Simulation summary

Q: What does HSE06 on r²SCAN geometries give for an In atom (bonded to 4 O at 2.01 to 2.11 Å) in low-density a-InGaZnO4 (ρ = 5.24 g/cm³) (defect-free, quenched sample 4) (remark: such values missed their lab check, which had only other elements; a learned potential made the glass; the sign means little, as η is near 1)?
A: The quadrupole coupling C_Q of ¹¹⁵In is 307 MHz.